| Formula | Space group | Method | Incompressibility [GPa] |
|---|---|---|---|
| monoclinic InRhF<sub>6</sub> | C2/m, monoclinic | rVV10 | 49 |
| cubic Sc<sub>4</sub>PN<sub>3</sub> | Pm-3m, cubic | GGA-PBEsol | 161 |